## tetragonal Ba₂CoF₆ in #139
r²SCAN+U results
magnetic moment per atom: 0.0 Bohr magnetons per atom

## rhombohedral Th₉Fe₂As₈ in #166
DFT-PBE results
volume per atom: 26 Å³/atom

## KPO2F2 in Pnma
PBE0 results
formation energy per atom: -2.6 eV atom⁻¹

## triclinic CsZnBrCl₃ in #1
DFT-r2SCAN results
formation energy per atom: -1.5 eV atom⁻¹